Relaxed structures from a DFT study of MoCl5 adsorbed on bare AlN(10-10)

They can include metastable forms and reference structures, such as a clean host or a free molecule. Learned potentials proposed many of the starting structures, and made any amorphous part.

A slab (Al48Cl5MoN48, net moment 1 μB), relaxed in r2SCAN+rVV10 with the first 48 atoms held:
102
Lattice="10.556 0 0 -4.6852 8.7729 0 0 0 30" pbc="T T F"
N 8.3 0.931 5.001
N 0.482 2.393 5
N 3.22 3.856 5
N 5.958 5.318 5
N -1.861 6.78 5
N 0.877 8.242 5
Al 1.306 0.851 5.201
Al 4.044 2.313 5.201
Al 6.782 3.775 5.202
Al -1.037 5.237 5.201
Al 1.701 6.699 5.201
Al 4.439 8.161 5.201
Al 6.656 0.716 5.763
N 3.024 0.928 5.84
Al -1.162 2.178 5.763
N 5.762 2.39 5.841
Al 1.576 3.64 5.763
N -2.057 3.853 5.841
Al 4.313 5.102 5.763
N 0.681 5.315 5.84
Al -3.505 6.564 5.763
N 3.419 6.777 5.84
Al -0.767 8.026 5.763
N -4.399 8.239 5.84
N 6.92 0.221 7.64
N -0.898 1.683 7.64
N 1.84 3.146 7.64
N 4.577 4.608 7.64
N -3.241 6.07 7.64
N -0.503 7.532 7.64
Al -0.009 0.019 7.68
Al 2.728 1.482 7.68
Al 5.466 2.944 7.681
Al -2.352 4.406 7.681
Al 0.386 5.868 7.68
Al 3.123 7.33 7.68
Al 5.277 0.003 8.512
N 1.644 0.218 8.535
Al 8.015 1.465 8.512
N 4.381 1.681 8.535
Al 0.197 2.927 8.512
N 7.119 3.143 8.536
Al 2.934 4.389 8.512
N -0.699 4.605 8.535
Al 5.673 5.851 8.512
N 2.038 6.067 8.535
Al -2.146 7.314 8.512
N 4.777 7.529 8.535
N 8.284 0.953 10.319
Al 4.09 2.192 10.341
N 0.468 2.418 10.331
Al 6.846 3.672 10.335
N 3.209 3.87 10.319
N 5.953 5.339 10.319
Al 1.743 6.586 10.316
N -1.87 6.801 10.334
Al 4.505 8.061 10.313
N 0.864 8.265 10.319
Al 1.36 0.733 10.36
Al -0.959 5.132 10.358
N 3.415 6.782 11.122
Al 6.623 0.769 11.189
N 3.002 0.951 11.225
Al 9.372 2.197 11.201
N 5.749 2.431 11.196
Al 1.572 3.672 11.207
N -2.068 3.876 11.232
Al 4.308 5.111 11.194
Al 7.027 6.594 11.197
Al -0.775 8.066 11.214
N 6.116 8.252 11.249
N 0.691 5.353 11.257
Al 3.102 7.348 12.84
N 6.91 0.222 12.974
N 9.665 1.656 13.018
Al 5.413 2.882 13.027
N 1.857 3.138 13.027
N 4.6 4.581 13.009
N 7.311 6.059 13.03
N -0.483 7.513 13.033
Al 2.743 1.441 13.109
Al -2.272 4.438 13.059
Al 0.434 5.864 13.137
Al 5.855 8.755 13.116
Al 0.151 3.023 13.683
N 7.169 3.067 13.692
Al -2.198 7.429 13.688
N 4.391 1.653 13.844
Al 2.941 4.407 13.84
Al 5.634 5.894 13.818
N 2.19 6.113 13.845
Al 5.242 0.077 13.864
N 1.627 0.187 13.864
Al 8.025 1.416 13.858
N -0.654 4.59 13.876
N 4.637 7.463 13.852
Mo 3.339 6.904 15.582
Cl 8.463 0.735 15.916
Cl 1.013 7.923 15.893
Cl 5.726 5.821 16.02
Cl 2.884 4.405 16.061
Cl 3.341 7.015 17.884

A slab (Al48Cl5MoN48, net moment 1 μB), relaxed in r2SCAN+rVV10 with the first 48 atoms held:
102
Lattice="10.556 0 0 -4.6852 8.7729 0 0 0 30" pbc="T T F"
N 8.3 0.931 5.001
N 0.482 2.393 5
N 3.22 3.856 5
N 5.958 5.318 5
N -1.861 6.78 5
N 0.877 8.242 5
Al 1.306 0.851 5.201
Al 4.044 2.313 5.201
Al 6.782 3.775 5.202
Al -1.037 5.237 5.201
Al 1.701 6.699 5.201
Al 4.439 8.161 5.201
Al 6.656 0.716 5.763
N 3.024 0.928 5.84
Al -1.162 2.178 5.763
N 5.762 2.39 5.841
Al 1.576 3.64 5.763
N -2.057 3.853 5.841
Al 4.313 5.102 5.763
N 0.681 5.315 5.84
Al -3.505 6.564 5.763
N 3.419 6.777 5.84
Al -0.767 8.026 5.763
N -4.399 8.239 5.84
N 6.92 0.221 7.64
N -0.898 1.683 7.64
N 1.84 3.146 7.64
N 4.577 4.608 7.64
N -3.241 6.07 7.64
N -0.503 7.532 7.64
Al -0.009 0.019 7.68
Al 2.728 1.482 7.68
Al 5.466 2.944 7.681
Al -2.352 4.406 7.681
Al 0.386 5.868 7.68
Al 3.123 7.33 7.68
Al 5.277 0.003 8.512
N 1.644 0.218 8.535
Al 8.015 1.465 8.512
N 4.381 1.681 8.535
Al 0.197 2.927 8.512
N 7.119 3.143 8.536
Al 2.934 4.389 8.512
N -0.699 4.605 8.535
Al 5.673 5.851 8.512
N 2.038 6.067 8.535
Al -2.146 7.314 8.512
N 4.777 7.529 8.535
Al 1.352 0.74 10.319
N 8.284 0.935 10.315
Al 4.114 2.199 10.326
N 0.477 2.41 10.295
Al 6.807 3.652 10.337
N 3.208 3.865 10.331
Al -0.991 5.134 10.321
N 5.937 5.347 10.342
Al 1.783 6.62 10.328
N -1.871 6.811 10.327
N 0.866 8.283 10.344
Al 4.515 8.047 10.363
N 8.474 3.852 11.144
N 0.675 5.354 11.133
N 2.995 0.942 11.203
Al 9.378 2.198 11.153
Al 1.526 3.698 11.16
Al 4.28 5.128 11.229
Al -3.5 6.603 11.224
N 3.418 6.813 11.233
Al -0.774 8.033 11.247
Al 6.66 0.744 11.259
N 5.717 2.398 11.259
N -4.37 8.29 11.28
Al 2.701 1.629 12.87
N -0.879 1.719 12.931
Al 8.117 4.25 12.944
Al 0.551 5.83 12.945
N 1.727 3.215 12.992
N 7.334 5.996 13
N -0.442 7.479 13.025
Al -0.026 0.051 13.107
N 6.974 0.235 13.099
Al 5.463 2.881 13.129
N 4.567 4.556 13.071
Al 3.18 7.319 13.121
N -0.797 4.765 13.729
Al 5.643 5.941 13.693
N 2.085 6.066 13.84
N 4.26 1.555 13.888
Al 8.06 1.577 13.886
Al 0.002 3.09 13.872
N 7.097 3.081 13.854
Al 2.862 4.471 13.854
Al -1.682 6.44 13.934
N 4.858 7.519 13.866
Al 0.627 8.734 13.887
N 1.638 0.642 14.209
Mo 2.925 0.919 15.405
Cl -0.915 2.144 15.776
Cl 2.877 3.379 15.864
Cl -2.138 7.116 15.933
Cl 0.652 8.706 16.108
Cl 2.367 0.926 17.642

A slab (Al48Cl5MoN48, net moment 1 μB), relaxed in r2SCAN+rVV10 with the first 48 atoms held:
102
Lattice="10.556 0 0 -4.6852 8.7729 0 0 0 30" pbc="T T F"
N 8.3 0.931 5.001
N 0.482 2.393 5
N 3.22 3.856 5
N 5.958 5.318 5
N -1.861 6.78 5
N 0.877 8.242 5
Al 1.306 0.851 5.201
Al 4.044 2.313 5.201
Al 6.782 3.775 5.202
Al -1.037 5.237 5.201
Al 1.701 6.699 5.201
Al 4.439 8.161 5.201
Al 6.656 0.716 5.763
N 3.024 0.928 5.84
Al -1.162 2.178 5.763
N 5.762 2.39 5.841
Al 1.576 3.64 5.763
N -2.057 3.853 5.841
Al 4.313 5.102 5.763
N 0.681 5.315 5.84
Al -3.505 6.564 5.763
N 3.419 6.777 5.84
Al -0.767 8.026 5.763
N -4.399 8.239 5.84
N 6.92 0.221 7.64
N -0.898 1.683 7.64
N 1.84 3.146 7.64
N 4.577 4.608 7.64
N -3.241 6.07 7.64
N -0.503 7.532 7.64
Al -0.009 0.019 7.68
Al 2.728 1.482 7.68
Al 5.466 2.944 7.681
Al -2.352 4.406 7.681
Al 0.386 5.868 7.68
Al 3.123 7.33 7.68
Al 5.277 0.003 8.512
N 1.644 0.218 8.535
Al 8.015 1.465 8.512
N 4.381 1.681 8.535
Al 0.197 2.927 8.512
N 7.119 3.143 8.536
Al 2.934 4.389 8.512
N -0.699 4.605 8.535
Al 5.673 5.851 8.512
N 2.038 6.067 8.535
Al -2.146 7.314 8.512
N 4.777 7.529 8.535
Al 1.376 0.737 10.326
N 8.295 0.949 10.295
Al 4.069 2.19 10.336
N 0.471 2.403 10.331
Al 6.828 3.672 10.322
N 3.199 3.885 10.341
Al -0.955 5.158 10.327
N 5.948 5.348 10.327
N -1.871 6.821 10.344
Al 4.485 8.052 10.319
N 0.862 8.246 10.315
Al 1.777 6.585 10.363
N 5.736 2.389 11.144
N -2.062 3.892 11.133
Al 6.641 0.736 11.153
Al 9.345 2.236 11.159
Al 1.543 3.666 11.229
Al 4.318 5.141 11.224
N 0.681 5.351 11.233
Al 7.044 6.571 11.247
N 6.128 8.253 11.203
N 2.98 0.936 11.259
N 3.448 6.828 11.28
Al -0.763 8.055 11.257
Al -0.036 0.167 12.871
N 6.94 0.257 12.932
Al 5.38 2.789 12.944
Al -2.186 4.369 12.945
N 9.546 1.754 12.991
N 4.597 4.534 13
N -3.18 6.017 13.025
Al 2.727 1.42 13.129
N 1.831 3.095 13.07
Al 0.443 5.857 13.121
Al 3.109 7.362 13.107
N -0.449 7.546 13.097
N 7.022 3.305 13.728
Al 2.907 4.48 13.693
N -0.652 4.605 13.84
N 1.524 0.094 13.888
Al 5.322 0.114 13.882
N 4.361 1.619 13.854
Al 7.822 1.63 13.873
Al 0.126 3.01 13.853
Al 6.137 4.978 13.935
N 2.12 6.058 13.866
Al -2.109 7.272 13.885
N 4.773 7.954 14.21
Mo 6.061 8.234 15.405
Cl 6.928 0.698 15.78
Cl 0.142 1.919 15.863
Cl 5.679 5.654 15.933
Cl -2.086 7.242 16.105
Cl 5.515 8.241 17.646
